Computed values

(101) surface of α-cristobalite SiO2 with a single-silanol density of 4.9 nm⁻², C atom (in C2H6AlO; bonded to 3 H and C) of the adsorbed product of the step O-AlEt2* + H2O → O-AlEt(OH)* + C2H6 (earlier: AlEt3 monomer binds at O-H and loses Et as C2H6), at a coverage of 0.61/nm² by PBEsol ΔSCF on r2SCAN+rVV10 geometries (remark: its lab check passed, but had no case like this; the product may have lower forms) → C 1s BE (vs. E_vac of the adsorbate-free surface, one-point calibration to experiment) 289.81 eV
bare α-Al2O3(0001), reaction AlCl3(NH3)2* + 3 H* (on O) → Al vacancy holding 3 H + AlCl3(NH3)2(g) at a top Al atom (originally bonded to 3 O), 1.37 nm² cell by rev-vdW-DF2//r2SCAN+rVV10 (remark: not checked against measurements; a state may be metastable) → desorption energy (E_des) of the etch product 3.02 eV
cubic RhSi (rhodium silicide) in P213, #198, Rh–Si vacancy pair by r2SCAN (remark: this method missed its lab check on diffusion in compounds) → effective energy of formation of the defect at 300 °C, stoichiometric crystal 2.10 eV
AlN(0001), with NH2 on three in four of the top Al atoms and NH3 on the rest, reaction N-H* + HfCp2Me2 → N-Hf(C5H5)Me2* + CpH (HfCp2Me2 = bis(cyclopentadienyl)dimethylhafnium), 1.00 nm² cell, gas at 10 Pa by transition-state theory on r2SCAN+rVV10 (remark: this method missed its lab check on sticking probabilities; crowded by its periodic images; the polar slab has an unscreened field) → log10(A / s⁻¹) for the reaction from the adsorbed state at 250 °C 11.6, log10[k(250 °C)/s⁻¹] for the adsorbed precursor state reacting -12.6
gas-phase dissociation WF6(NMe3)⁻ (in loosely held pieces) → WF5(NMe3) + F⁻ by ωB97M-V//ωB97X-D3(BJ) (remark: not checked against measurements) → 0 K dissociation energy 3.22 eV
antiparallel bilayer of WSe2 midway between AbA BaB and AbA CbC stacking, stacking notation starts at the bottom, capitals mark anions by LDA (remark: not checked against measurements) → ΔE_tot w.r.t. AbA BaB stacking 33.16 meV per unit cell, perpendicular distance between facing atomic planes of neighbouring layers 3.261 Å
amorphous InGaZnO4, O atom (bonded to 1 Ga and 3 Zn; 3.14 Å from the defect) at interstitial H (charge +1; as a hydroxyl; nearest metals Ga at 2.5 Å, Ga at 2.6 Å, In at 2.6 Å, Ga at 2.9 Å and Zn at 3.1 Å) by LAK on r2SCAN geometries (remark: such values missed their lab check; a learned potential made the glass) → ¹⁷O NMR quadrupolar coupling parameter C_Q 3.25 MHz
zinc-blende ZnSe in F-43m, #216, Sb(Zn) by r2SCAN → unpaired-electron count n_unp at a net charge of +2 1, unpaired-electron count n_unp at a net charge of +1 0.0, unpaired-electron count n_unp at a net charge of 0 1, unpaired-electron count n_unp at a net charge of -1 0.0, Sb local moment for q = +2 (PAW sphere) 0.09 μB, Sb local moment for q = 0 (PAW sphere) 0.30 μB
gas-phase dissociative ionization e⁻ + HfF(NMe2)3 → Hf(NMe2)3⁺ + F + 2 e⁻ by r2SCAN-D4//ωB97X-D3(BJ) (remark: not checked against measurements) → 0 K thermochemical threshold energy 12.29 eV
bare monoclinic ZrO2(-111), C atom (bonded to H and 2 C) of intact adsorbed hexafluoroacetylacetone (enol), coverage 0.75 per nm² by r2SCAN on r2SCAN+rVV10 geometries (remark: at best metastable, as a reacted form is lower) → ground-state Bader charge of C 0.11 e, net Bader charge of the core-ionized carbon atom, core-hole charge included -1.19 e, adsorbate's uptake of Bader electrons in response to core ionisation (overstates the charge transfer) 0.22
amorphous In-Zn oxide (In:Zn = 1:5), O atom (bonded to 1 In and 3 Zn; 3.14 Å from the defect) at an O vacancy (charge 0; the missing O was bonded to 4 Zn; nearest metals Zn at 1.5 Å, Zn at 1.8 Å, Zn at 2.0 Å, Zn at 2.4 Å and Zn at 3.2 Å) by r2SCAN (remark: not checked against measurements; a learned potential made the glass; with the core hole its sign may differ) → initial-state contribution to the O 1s binding energy shift from the average over O atoms in the defect-free film -0.20 eV, O 1s binding energy shift in the initial-state approximation, relative to the same atom without the defect -0.08 eV
bcc W(110)/bcc Ta(110) (2 ML)/bcc W(110) trilayer, bottom → top, ε_max = 2.7%, close-packed rows ∥ by PBEsol + spin-orbit coupling + Landauer transport (remark: the same calculation in r2SCAN missed its lab check on sharp joins of pure metals; an idealized interface) → ASR (area-specific resistance) 1.35 fΩ m², average electron reflection coefficient 48.8 %, specific Landauer conductance (per unit area) 0.3611 ×10¹⁵ S/m²
H/Si(100)-(2×1) at one H per dimer atom, reaction Si-H* + SiH3Cl → Si-SiH2Cl* + H2, 1.18 nm² supercell by ωB97M-V//r2SCAN+rVV10 (remark: not checked against measurements) → adsorbed-product state energy with respect to the isolated reactants -0.26 eV, ΔE_rxn (separated reactants → separated products) -0.18 eV, by-product desorption energy 0.08 eV
cubic RhAl (rhodium aluminide) in Pm-3m, #221, F(i) by LAK + defect scattering theory (remark: not checked against measurements) → Δρ_0/c in the dilute limit 9.13 μΩ cm per at.%
m-HfO2 (space group P21/c) with substitutional La at 3.12% and Sc at 3.12% of cation sites plus charge-compensating vacancies at 1.56% of O sites, fully relaxed, single Hf30LaScO63 SQS by HSE06 on r2SCAN+rVV10 geometries (remark: not checked against measurements) → energy relative to the polar orthorhombic Pca2_1 phase -55.1 meV per formula unit
substitutional nitrogen impurity (N_O) in an amorphous oxide of In and Ga in the atomic ratio 1:5, O site originally coordinated by three Ga at 1.87, 1.91 and 1.92 Å, Fermi level at the CBM, relative to ½N2 and ½O2 by HISS (remark: a learned potential made the glass; not checked against measurements, and a related check on crystals missed; one site in one model) → formation energy at charge +1 5.75 eV, formation energy at charge -1 3.41 eV
zinc-blende InP in F-43m, Au on In's site by r2SCAN+rVV10 with HSE06 band edges (remark: unreliable, as a larger cell changes the relaxation energy greatly) → mean phonon energy ħω for electron capture at q = 0 24 meV
chlorine-terminated (100) surface of Si0.5Ge0.5 in the 2×1 reconstruction, each dimer atom singly capped, following adsorption of 6.5 oxygen atoms per square nanometer, reaction 1/2 O2(g) → O(surface), 1.23 nm² surface cell by RPBE//r2SCAN+rVV10 (remark: r2SCAN+rVV10 missed its lab check on metals; a rebuilt layer, which a real surface needn't reach; one random arrangement of the alloy) → coverage-averaged reaction energy, 0 → this coverage -3.22 eV, mean energy of reaction for raising the coverage from 3.3 per nm² to this value -3.33 eV
Sc-substituted polar orthorhombic Hf0.5Zr0.5O2 with Sc on 6.25% of cation sites and 1.56% of the O sites vacant to compensate it, (001) film, 0% biaxial strain, one Hf15Zr15Sc2O63 SQS by r2SCAN+rVV10 (remark: not checked against measurements) → lattice parameter a 5.241 Å, b-axis lattice constant 5.040 Å, lattice constant c 5.074 Å
In-Ga-Zn oxide (amorphous, 10:1:1 metal atomic ratio), O atom (neighbours In at 2.12 Å (which has 5 O), In at 2.14 Å (5 O), In at 2.20 Å (5 O), Zn at 2.32 Å (5 O)), quenched sample no. 1, free of defects, convolved with a 1 eV broadening function, energies calibrated on the observed peak of ZnO by LAK with a full core hole on r2SCAN geometries (remark: such values missed their lab check; a learned potential made the glass) → O K-edge absorption onset at a cross section of 0.25 Mb 531.52 eV, normalized first moment of the O K-edge XAS spectrum over 528–548 eV 538.01 eV, energy of the 1st of 2 peaks in the oxygen K-edge X-ray absorption spectrum 533.4 eV, position of the 2nd of 2 oxygen K-edge absorption peaks 536.9 eV
Σ7 (321)[-111] symmetric tilt grain boundary in fcc Cu by PBEsol + Landauer transport (remark: the same calculation in r2SCAN missed its lab check) → ASR (area-specific resistance) 0.157 fΩ m², average electron reflection coefficient 15.2 %, specific Landauer conductance (per unit area) 0.9711 ×10¹⁵ S/m²
an O vacancy with added F near the interface of amorphous Al2O3 on bixbyite In2O3(001), 2.4 Å into the bixbyite In2O3 from interface 1 by HISS (remark: one site in one model; not checked against measurements) → passivation energy (negative if exothermic) referenced to molecular F2, for E_F at mid-gap in bixbyite In2O3 -3.71 eV, passivation reaction energy (negative if exothermic) from HF, releasing 1/2 H2 (Fermi level at mid-gap of bixbyite In2O3) -0.67 eV
NiAl in Pm-3m, free-standing 0.42 nm diameter [111] nanowire, 6 atoms per repeat, as Al3Ni3, 300 K, current along the wire by r2SCAN (remark: not checked against measurements) → conductance in the ballistic limit 3.01 G₀, specific ballistic conductance G_b/A 1.65 ×10¹⁵ S/m², ballistic conductance per area normalized to the bulk value 1.52, σ/σ_bulk (same constant τ) 1.63
rutile stannic oxide, Ga(Sn), charge 0, spin 1/2, about C2v symmetry, nucleus: Sn with 6 O at 2.02 to 2.19 Å, 2.19 Å from the atom with the most spin, mean of 2 alike by PBEsol on HSE06 geometries → Voronoi spin population of the atom -0.005 electrons
amorphous In-Ga-Zn oxide (In:Ga:Zn = 3:1:2), In atom (with a share of the trapped electrons; neighbours O at 2.10, 2.24 and 2.34 Å; nearest metal Zn at 2.96 Å; 3.68 Å from the defect) at interstitial H (charge -1; as a hydroxyl; nearest metals Zn at 2.4 Å, Zn at 2.4 Å, In at 2.6 Å, In at 2.7 Å and In at 2.9 Å) by r2SCAN (remark: not checked against measurements; a learned potential made the glass; the structure isn't a minimum in HSE06; it may ionize in a larger cell; metals trap two of the electrons, and in HSE06 such forms are almost never as stable as charge +1; includes a lasting rearrangement of the glass; without the cell's charged background, about 0.2 eV higher per unit of positive charge; with the core hole its sign may differ) → initial-state contribution to the In 1s binding energy shift from the average over In atoms in the defect-free film 0.35 eV, In 1s binding energy shift in the initial-state approximation, relative to the same atom without the defect 0.16 eV
Si vacancy near the interface of HfO2/SiO2 on Si0.75Ge0.25(001) strained to Si, 1.7 Å into the Si0.75Ge0.25 from interface 1, the upper (001) face of Si0.75Ge0.25 against SiO2, at a site bonded to 1 Ge + 3 Si, Fermi level at the VBM of Si0.75Ge0.25, against Si by HISS (remark: one site in one model; not checked against measurements) → formation energy of the defect with charge q = +1 3.83 eV
amorphous Si3N4, surface groups: 4.3 NH2/nm² + 4.3 NH/nm², reaction Ru(chd)(CO)3 → Ru(chd)(CO)2* + CO (Ru(chd)(CO)3 = tricarbonyl(1,3-cyclohexadiene)ruthenium), 1.16 nm² surface unit cell, gas-phase pressure of 10 Pa by transition-state theory on optB88-vdW//r2SCAN+rVV10 (remark: r2SCAN+rVV10 missed its lab check on sticking probabilities; its edge-sharing tetrahedra may be unusually reactive; one patch of a glass that a learned potential made; the slab has a lower form) → log10 of net reaction events per site per second at 150 °C, disregarding competing reactions -9.0, log10 of net reaction events per site per second at 250 °C, disregarding competing reactions -7.4, log10 of net reaction events per site per second at 350 °C, disregarding competing reactions -6.3, log10 of net reaction events per site per second at 450 °C, disregarding competing reactions -5.5
aqueous conversion of [TiO(C2F3O2)(OH)(H2O)3] (distorted octahedral, singlet, ligand bound by 1 carboxyl O) to [TiO(C2F3O2)(OH)(H2O)2] (square pyramidal, singlet, ligand bound by 1 carboxyl O), balanced by liquid water; ligand, in any protonation state: trifluoroacetate by ωB97M-V/SMD//B3LYP-D4 with no outer waters (remark: not checked against measurements) → standard Gibbs free energy change at 25 °C 2.8 kJ mol⁻¹
amorphous Si2N2O network, reaction Si-N + H2O → Si-OH + H-N of one molecule with one Si-N bond, a single 1.75 Å bond taken as typical, Si under attack has 1 Si–O and 3 Si–N bonds, leaving N bridges 3 Si with angles of 87° and 134° to the attacked bond by PBE0-D3(BJ) on r2SCAN+rVV10 geometries (remark: the same calculation in r2SCAN+rVV10 missed its lab check on reaction energies; a learned potential made the glass; other bonds change too; the attacked bond doesn't fully break) → energy of reaction from the separated gas molecule and glass, negative when energetically favored 0.65 eV
Heusler Cu2ZrAl in Fm-3m, #225 by PBEsol (remark: not checked against measurements) → ρλ at constant λ 12.1 ×10⁻¹⁶ Ω m²
t-BaTiO3(001) (space group P4mm) between Co-terminated CoAl(001) electrodes in short circuit, 16 cation planes thick, ending in TiO2 below and BaO above, CsCl-type CoAl strained to fit the film, abrupt single-domain model, at the top electrode by r2SCAN+rVV10 (remark: this method missed its lab check; carriers spilled into the film in r2SCAN+rVV10, so barriers and fields reflect a pinned band edge, not the interface; sensitive to spin; includes any change in the interface's bonding) → change in electron barrier height on polarisation reversal (pointing away from the electrode minus towards it) 0.73 eV, thick-film-scaled ΔΦ_B for electrons (P away from electrode − P toward electrode) 0.99 eV, λ_eff of the electrode/film interface 0.127 Å
CsCl-type NiAl(110) / about 10 Å of melt-quenched W2N / CsCl-type NiAl(110) junction, lowest-energy structure of 3 small-cell samples, stack written from bottom to top, close-packed directions parallel by r2SCAN (remark: a learned potential made the glass; the film has reacted with the leads) → net Bader charge per unit area on the bottom NiAl layer 4.7 e/nm², net Bader charge per unit area of the W2N -7.3 e/nm², Bader net charge per unit area, upper NiAl 2.6 e/nm²